DFT results

When a (110)-oriented α-FeSO4 surface (outermost layer O, subsurface S and 2 O, from the bulk band edges) is calculated with r2SCAN+U, the electron affinity (EA) is 5.13 eV.
We ran HSE06 on a (011)-oriented Sr(VO)2(AsO4)2 surface [#19] (outermost layer O3As (out of O5As), subsurface O, As (out of OAs2) and O, from the bulk band edges) and found that its electron affinity (EA) is 4.37 eV.
When As on the Ga site in CuAu-I ordered InGaAs2 [#115] (in the growth that favours it most) is calculated with r2SCAN+rVV10 with HSE06 band edges, the formation energy with the Fermi level at midgap is 1.16 eV.
We ran r2SCAN+rVV10 on a (100)-oriented Y6Bi2SbTe3 surface [#12] (outermost layer Y2BiTe, subsurface Y2SbTe) and found that its work function φ is 3.27 eV.
When the (001) surface of SrGe2F6 [C2/m] (ending in Ge over F) is calculated with r2SCAN+rVV10, the half the trace of the surface stress tensor (tensile positive) is 0.6 N/m.
We ran r²SCAN on interstitial H diffusion in bulk 2H-MoS2 (1- charge state) (remark: this method missed its lab check) and found that its migration barrier in the (0 0 1) plane is 0.29 eV.
When interstitial S in Ba2TiS4 [#11] is calculated with DD-RSH-CAM, the trap level Et − Ev (2+/0) is 0.75 eV, the trap depth Ec − Et (2+/0) is 3.25 eV, the trap level Et − Ev (0/2−) is 3.08 eV and the trap depth Ec − Et (0/2−) is 0.92 eV.
We ran r2SCAN with HSE06 band edges on a N-on-Se substitution in Mg5SeS4 [#139] (in the growth that favours it most) (remark: further charges may be stable) and found that its formation energy at the VBM for charge state 0 is 1.99 eV and its formation energy at the VBM for charge state -1 is 2.65 eV.
When a random alloy of Zr0.625Ce0.375O2 [P42/nmc] is calculated with r²SCAN, the mixing energy is 54.8 meV/atom, the ΔH_mix/[x(1 − x)] is 0.702 eV per shared site, the ρ is 6.47 g/cm3 and the excess volume over the linear Vegard interpolation between end members is -2.4 %.
When a Te monovacancy in Ag2Al2TeS3 [#5] is calculated with r2SCAN with HSE06 band edges, the trap level Et − Ev (2+/0) is 0.94 eV, the trap depth Ec − Et (2+/0) is 1.66 eV, the trap level Et − Ev (0/1−) is 1.93 eV, the trap depth Ec − Et (0/1−) is 0.67 eV, the trap level Et − Ev (1−/2−) is 2.31 eV and the trap depth Ec − Et (1−/2−) is 0.29 eV.
When a (110)-oriented perovskite EuPdH3 surface (outermost layer a half layer of H, subsurface EuPdH) is calculated with r²SCAN, the half the trace of the surface stress tensor (tensile positive) is 0.9 N/m.
We ran r2SCAN with HSE06 band edges on W vacancy in Sc6WO12 [R-3] and found that its trap level Et − Ev (4+/3+) is 1.20 eV, its trap depth Ec − Et (4+/3+) is 3.46 eV, its trap level Et − Ev (1−/2−) is 1.98 eV, its trap depth Ec − Et (1−/2−) is 2.68 eV, its trap level Et − Ev (2−/6−) is 2.42 eV and its trap depth Ec − Et (2−/6−) is 2.24 eV.
When Cu on the In site in AgCuIn2S4 [#121] is calculated with HSE06, the trap level Et − Ev (1−/2−) is 0.99 eV and the trap depth Ec − Et (1−/2−) is 0.10 eV.
We ran r2SCAN with HSE06 band edges on an Y monovacancy in YPS [#62] (site 4c at 0.01 0.25 0.15) (remark: further charges may be stable) and found that its trap level Et − Ev (1−/3−) is 0.80 eV and its trap depth Ec − Et (1−/3−) is 0.11 eV.
We ran r2SCAN with HSE06 band edges on an Al-on-Be substitution in MgBe2S3 [#9] (site 4a at 0.5 0.24 0.99, in the growth that favours it most) and found that its formation energy at the VBM for charge state +1 is -2.49 eV.
When a H interstitial in cubic double perovskite Ba2ScTaO6 is calculated with r2SCAN with HSE06 band edges, the trap level Et − Ev (1+/1−) is 4.11 eV and the trap depth Ec − Et (1+/1−) is 0.55 eV.
We ran r²SCAN on the (10-11) surface of Y3Ag2Al7 [R-3m] (ending in half a plane of Y over Al) and found that its work function φ is 3.32 eV.
We ran r²SCAN on a (100)-oriented beta-AgVO3 surface [#8] (outermost layer a half layer of Ag, subsurface O and O, from the bulk band edges) and found that its electron affinity (EA) is 4.83 eV.
We ran r2SCAN+rVV10 with HSE06 band edges on a H interstitial in zincblende CdTe [#216] (in the growth that favours it most) and found that its formation energy with the Fermi level at midgap is 1.85 eV.
We ran HSE06 on interstitial O in Li2W2O7 [#2] and found that its trap level Et − Ev (2+/1+) is 1.30 eV, its trap depth Ec − Et (2+/1+) is 3.81 eV, its trap level Et − Ev (1+/0) is 1.70 eV, its trap depth Ec − Et (1+/0) is 3.41 eV, its trap level Et − Ev (0/2−) is 3.15 eV and its trap depth Ec − Et (0/2−) is 1.96 eV.
When a (103)-oriented LaScSi surface [#139] (outermost layer a half layer of Sc, subsurface Si) is calculated with r²SCAN, the half the trace of the surface stress tensor (tensile positive) is 0.8 N/m.
We ran r2SCAN+U+rVV10 on FeTa2F12 [#2] and found that its electron affinity of the monolayer is 3.91 eV, its net moment μ_net of the free-standing layer is 4 μB per formula unit, its layer thickness between outermost atomic planes is 7.57 Å, its interlayer spacing in the crystal is 8.33 Å and its closest atomic contact between neighboring layers is 2.80 Å.
We ran r²SCAN on a (010)-oriented CsUO2(SeO3)Cl surface [#14] (outermost layer a half layer of Cs, subsurface O, Cl, 2 O, USe, O, O, O, O, USe, 2 O, Cl, O, 2 Cs and O) and found that its occupied surface-state energy relative to the VBM is 0.15 eV and its half the trace of the surface stress tensor (tensile positive) is 0.6 N/m.
When a (010)-oriented arsenopyrite-type FeSbS surface (outermost layer SbS, subsurface Fe, from the bulk band edges) is calculated with HSE06, the electron affinity (EA) is 3.98 eV.